Simulation summary

compound & symmetry & case & functional & remark & result & observed \\
\hline
ZnTi2N (010) surface & #63 & - & the study of adsorption in BEEF-vdW (on RPBE's structures) & - & BEEF-vdW ensemble spread of the H* binding energy 0.08 eV & - \\
elemental magnesium & #227 & - & DFT (PBEsol) & - & bulk modulus 35 GPa & Mg (hcp, P63/mmc): bulk modulus = 35 GPa (298 K) \\
PaFrS3 & #221 & - & r²SCAN+rVV10 & - & cell volume per atom 29.5 Å³/atom & - \\
AlZn2PN4 & #31 & Al-site Fe (FeAl) & r²SCAN, against HSE06's band edges & - & donor level below the CBM 3.89 eV; E_A − E_V 2.50 eV; energy depth of the deepest Fe-related level 1.72 eV & - \\
SrH2Te2O8 & #15 & - & r2SCAN meta-GGA & - & net magnetization 0.00 μB per atom & - \\
In4Hf8N5 & #166 & - & r²SCAN, quasi-harmonic to first order & - & mean linear thermal expansion coefficient at 300 K from r2SCAN 8.3 10⁻⁶/K; r2SCAN average linear TEC in the range 300–1000 K 9.0 10⁻⁶/K; average Grüneisen parameter at 300 K (r2SCAN) 1.71; α_V B_T (300 K, r²SCAN) 3.88 MPa/K & - \\
BaGa4O7 & P312 & - & HSE06 hybrid DFT & - & calculated minimum direct band gap 4.97 eV & - \\
Co8Ga7Ge5 & P3m1 & - & r2SCAN meta-GGA & - & bulk modulus 140 GPa & - \\
V2ZrO4 & #152 & - & r2SCAN meta-GGA & - & cell volume per atom 11.3 Å³/atom & - \\
tin sesquiselenide & #166 & - & r²SCAN+rVV10 & - & cell volume per atom 26.0 Å³/atom & - \\
Fe3VB4 & #25 & - & r2SCAN meta-GGA & - & cell volume per atom 8.3 Å³/atom & - \\
HfNa2Te3 & #148 & - & r²SCAN+rVV10 & - & elastic shear modulus 21 GPa; E 52 GPa & - \\
Zr2S (001) surface & #62 & - & r²SCAN+rVV10 & - & work function φ 3.58 eV & - \\
1T-HfSe2 & P-3m1 & - & G0W0@r²SCAN (with r²SCAN's spin-orbit coupling added) & - & minimum vertical band gap from one-shot GW with spin-orbit coupling 2.28 eV; calculated ΔE_g (direct minus fundamental, SOC-corrected G0W0) 0.95 eV & - \\
Al2O5Te & #2 & - & r2SCAN meta-GGA & without LO-TO splitting & highest phonon wavenumber at q = 0 (without LO–TO splitting) 759 cm-1 & - \\
Zn11Rb8GeS16 & #5 & - & r2SCAN meta-GGA & - & cell volume per atom 24.5 Å³/atom & - \\